Simulation summary

We ran HSE12 on the BaPdP(100) surface (No. 109) (8.7 Å thick) and found that its electronic DOS in a window of about ±0.2 eV centered on the Fermi energy is 0.458 states/eV per atom.
We ran HISS on the (10-10) surface of MnCoGe (P63/mmc) (10.4 Å film) and found that its electronic DOS in a window of about ±0.2 eV centered on the Fermi energy is 0.271 states/eV per atom, its spin polarization near the Fermi level is -26.07 % and its highest spin moment of any atom is 4.007 μ_B.
When the MgTiAu₄(010) surface (No. 65) (17.2 Å thick) is calculated with GGA-PBEsol, the electronic DOS in a window of about ±0.2 eV centered on the Fermi energy is 0.559 states/eV per atom.
We ran HSE06 on the AlB2-type BaGa₂(112̄0) surface (4.4 Å thick) (remark: doubtful) and found that its electronic DOS in a window of about ±0.2 eV centered on the Fermi energy is 0.368 states/eV per atom.
We ran HSE06 on a slab cut parallel to the (110) plane of Mn₄FePtNi₄ (≈9-Å-thick layer with the outermost Mn substituted by Cr, indices in the ordered crystal's lattice basis) and found that its electronic DOS in a window of about ±0.2 eV centered on the Fermi energy is 0.251 states/eV per atom, its spin polarization near the Fermi level is 0.59 % and its highest spin moment of any atom is 4.153 μ_B.
We ran r²SCAN on a (11-20) film of Sc4Pt2CuZn (about 9 Å thick ({110} on the underlying cubic axes), with Ni for the outermost Cu) and found that its electronic DOS in a window of about ±0.2 eV centered on the Fermi energy is 0.750 states/eV per atom.
When V₂MoAu (No. 123) is calculated with r²SCAN, the electronic DOS in a window of about ±0.2 eV centered on the Fermi energy is 1.072 states/eV per atom and the average Fermi velocity is 2.732 10⁵ m/s.
When TaNbWRu (F-43m) is calculated with r²SCAN+SOC (remark: doubtful), the electronic DOS in a window of about ±0.2 eV centered on the Fermi energy is 0.386 states/eV per atom.
We ran LDA on the YNiZnSi₂(100) surface (No. 119) (7.8 Å thick) and found that its electronic DOS in a window of about ±0.2 eV centered on the Fermi energy is 0.524 states/eV per atom.
We ran r²SCAN on the PdAu₈Zn₆(0001) surface (No. 148) (10.6 Å thick) (remark: doubtful) and found that its electronic DOS in a window of about ±0.2 eV centered on the Fermi energy is 0.253 states/eV per atom.
When the Y₄ScCu₅(110) surface (No. 123) (9.6 Å thick) is calculated with r²SCAN, the electronic DOS in a window of about ±0.2 eV centered on the Fermi energy is 0.872 states/eV per atom.
We ran WC on the MoNi₂(001) surface (No. 63) (4.2 Å thick) and found that its electronic DOS in a window of about ±0.2 eV centered on the Fermi energy is 1.015 states/eV per atom.
We ran GGA-PBEsol on the HfZrCu₆(112̄0) surface (No. 148) (3.7 Å thick) and found that its electronic DOS in a window of about ±0.2 eV centered on the Fermi energy is 0.901 states/eV per atom.
When the CaMg₅Pt₆(010) surface (No. 65) (19.1 Å thick) is calculated with HSE06, the electronic DOS in a window of about ±0.2 eV centered on the Fermi energy is 0.244 states/eV per atom.
When a slab cut parallel to the (0001) plane of MnPt₂Ni₉ (roughly 12 Å in thickness, corresponding to a {111} face of the cubic parent) is calculated with GGA-PBEsol, the electronic DOS in a window of about ±0.2 eV centered on the Fermi energy is 1.388 states/eV per atom, the spin polarization near the Fermi level is -56.61 % and the highest spin moment of any atom is 3.391 μ_B.
When MgScNiCu (No. 216) is calculated with HSEsol, the electronic DOS in a window of about ±0.2 eV centered on the Fermi energy is 0.547 states/eV per atom and the average Fermi velocity is 6.581 10⁵ m/s.